Computed values

Calculations on a single O atom adsorbed on free-standing puckered GeSe monolayer with r²SCAN+rVV10 + SOC (remark: the same atoms are lower as another defect; one charge is never the lowest in HSE06 (negative U); such values missed their lab check) yield a (−/0) CTL above the VBM of 1.18 eV, a (−/0) CTL below the CBM of 0.39 eV and an ε(0/-1) − E_vac of -3.79 eV.
Calculations on a substitutional Ba impurity at the Ge site (Ba(Ge)) in zinc-blende GeSi with r²SCAN with HSE06 band edges (remark: not converged with the cell's size) yield a (−/0) CTL above the VBM of 0.54 eV and a (−/0) CTL below the CBM of 0.55 eV.
With r²SCAN, we obtain for a Zn atom (bonded to 4 O at 1.91 to 2.06 Å) in non-crystalline In–Ga–Zn oxide with [In]:[Ga]:[Zn] = 1:3:2 (quenched structure 4, no defects) (remark: such values missed their lab check; a learned potential made the glass) a nuclear quadrupole coupling constant C_Q of ⁶⁷Zn of 21.9 MHz and a quadrupole asymmetry parameter η of 0.78.
Calculations on the reaction CH2OH* → CHOH* + H* on Si-terminated NbSi2(10-12) with rev-vdW-DF2 yield a C–H distance in the transition state, breaking bond of 1.69 Å, an imaginary frequency of the transition state (magnitude, rigid slab) of 992 cm^-1, a net Bader charge on the adsorbate in the activated complex of -0.94 e and a zero-point energy correction to the forward activation energy of -0.17 eV.
Calculations on Si substituting for Al at the coincidence interface of Al3Sc(111) with Ta-terminated WC-type TaN(0001) (one solute atom per 0.87 nm², matched at 1:4 surface cells, rotated by 0°, TaN strained by -1.6% and -1.6%) with RPBE (remark: the same calculation in r2SCAN missed its lab check; an idealized interface, with no sites tried inside the TaN; the conductor would break within itself first) yield a Δ(2γ_int) per solute atom in the Rice-Wang model, solute on the Al3Sc fracture surface (negative = embrittling) of -0.21 eV.
Calculations on the band of the In-F stretch of F bonded to two In (4 modes per cell) on fluorinated bixbyite In2O3(111), with 10.1 F per nm² (1.8 nm² cell) with rev-vdW-DF2 (remark: one of several forms of this termination) yield an average length of the stretching bonds of 2.101 Å.
With harmonic transition-state theory on optB88-vdW//rev-vdW-DF2, we obtain for the reaction SiCl3I* → SiCl3* + I* on Si-terminated hexagonal MoSi2(10-11) (remark: the same calculation in rev-vdW-DF2 missed its lab check on barriers) a log10 of the forward rate constant in s⁻¹ at 200 °C of 9.1, a log10 of the forward rate constant in s⁻¹ at 300 °C of 9.7, a log10 of the forward rate constant in s⁻¹ at 400 °C of 10.2 and a log10 of the reaction probability per gas-surface collision at 300 °C of -1.7.
With optB88-vdW//r²SCAN+rVV10, we obtain for the reaction O-H* + Ru(tmm)(CO)3 → O-Ru(CO)3(tmm·H)* (Ru(tmm)(CO)3 = tricarbonyl(trimethylenemethane)ruthenium) on amorphous TiO2 with 4.1 OH per nm² (1.46 nm² cell) (remark: r2SCAN+rVV10 missed its lab check on barriers; one patch of a glass that a learned potential made) an activation barrier from the adsorbed state of 1.08 eV and an ETS relative to the separated reactants of 0.10 eV.
With r²SCAN on HSE06 geometries, we obtain for a N–Al defect pair (N(i)–Al(Ga)) in wurtzite gallium nitride [#186] (charge +2, spin 1/2, about C1 symmetry, nucleus: Al with 4 N at 1.84 to 1.91 Å, part of the defect, 1.91 Å from the atom with the most spin) (remark: the isotropic part lacks core polarization) a ²⁷Al isotropic hyperfine coupling constant of 6.75 MHz and a ²⁷Al anisotropic hyperfine constant b (A∥ = a + 2b) of 3.00 MHz.
With DD-RSH-CAM, we obtain for the Mg interstitial (Mg(i)) in In3AlAs4 [#215] (chemically ordered alloy) (remark: a further charge may be stable; a lower state may be missing; this method missed its lab check) a most positive thermodynamically stable charge state of 2 e and a lowest stable charge state of 0.00 e.
Calculations on a Ga atom (bonded to 4 O; 3.88 Å from the defect) at an O vacancy holding one H (charge +1; as H on metal; the missing O was bonded to 1 In, 1 Ga and 1 Zn; nearest metals In at 1.7 Å, Ga at 2.1 Å, Zn at 2.2 Å, Zn at 2.8 Å and Ga at 3.0 Å) in a-InGaZnO4 obtained at a quenching rate of 3 K ps⁻¹ with LAK on r²SCAN geometries (remark: such values missed their lab check; a learned potential made the glass) yield a gallium-71 quadrupolar coupling C_Q of -18.3 MHz.
With HSE, we obtain for C on O's site next to a vacancy of O in HfZrO4 [Pc] (polar orthorhombic phase, Hf and Zr in alternate (001) planes, charge +3, spin 1/2, on the O site with 1 Hf and 2 Zr at a mean 2.11 Å and the O site with 2 Hf and 1 Zr at a mean 2.11 Å, about C1 symmetry, nucleus: Hf with 5 O at 2.05 to 2.11 Å and 1 C at 2.19 Å, 2.19 Å from the atom with the most spin) (remark: the isotropic part lacks core polarization) a ¹⁷⁷Hf isotropic hyperfine parameter a_iso of 124 MHz and a ¹⁷⁷Hf anisotropic hyperfine parameter b (A∥ = a + 2b) of 14.4 MHz.
With transition-state theory on optB88-vdW//r²SCAN+rVV10, we obtain for the reaction Ru(tmm)(CO)3 → Ru(tmm)(CO)2* + CO (Ru(tmm)(CO)3 = tricarbonyl(trimethylenemethane)ruthenium) on Cu2O(100) with 5.6 bridging OH per nm² (a model of copper's native oxide) (1.43 nm² cell, gas at 10 Pa) (remark: r2SCAN+rVV10 missed its lab check on sticking probabilities; the saddle may be that of another motion) a log10 of the site-normalized net reaction rate in s⁻¹ at 150 °C, with competing channels neglected of -9.9, a log10 of the site-normalized net reaction rate in s⁻¹ at 250 °C, with competing channels neglected of -8.3, a log10 of the site-normalized net reaction rate in s⁻¹ at 350 °C, with competing channels neglected of -7.1 and a log10 of the site-normalized net reaction rate in s⁻¹ at 450 °C, with competing channels neglected of -6.3.
With rev-vdW-DF2//r²SCAN+rVV10, we obtain for the reaction [C4H9S]* + Hf(MeCp)2Me(OMe) → Me* + [C4H9S]Hf(MeCp)2(OMe) (Hf(MeCp)2Me(OMe) = methoxo(methyl)bis(methylcyclopentadienyl)hafnium) at a full inhibitor layer of butanethiol (bound by BuSH → C4H9S* + ½ H2; 5.7 per nm²), less one molecule per cell, on bare ruthenium(0001) (surface cell area 1.57 nm²) (remark: not checked against measurements; from a constrained structure, not a true saddle) an ETS relative to the separated reactants of 3.47 eV and an activation barrier from the adsorbed state of 4.15 eV.
With transition-state theory on ωB97M-V//r²SCAN+rVV10, we obtain for the reaction [C4H9O3P]H* + HfCl4 → [C4H9O3P]HfCl3* + HCl at a full inhibitor layer of butylphosphonic acid (bound by BuPO3H2 + OH* → PC4H10O3* + H2O; 3.4 per nm²), less one molecule per cell, on non-crystalline SiO2 with 4.1 surface OH groups per square nanometer (surface cell area 1.45 nm², p = 10 Pa) (remark: not checked against measurements; from a constrained structure, not a true saddle; one patch of a glass that a learned potential made; the constraint may raise the top; the products lie above the transition state; the slab has a lower form; with estimated vibrations) an Arrhenius parameter Ea for the rate constant from the adsorbed state at 250 °C of 0.70 eV, a lg(k/s⁻¹) for the reaction starting from the adsorbed state, 250 °C of 6.4 and a log10 of the reaction probability at 250 °C of 0.0.
With a collision-limit estimate on CCSD(T)//PBE0-D3(BJ), we obtain for the gas-phase reaction ZrEt4 → ZrEt3 + Et (remark: not checked against measurements) a log10 of an upper bound on the high-pressure rate constant in s⁻¹ at 200 °C of -12.7, a log10 of an upper bound on the high-pressure rate constant in s⁻¹ at 300 °C of -7.0 and a log10 of an upper bound on the high-pressure rate constant in s⁻¹ at 400 °C of -3.1.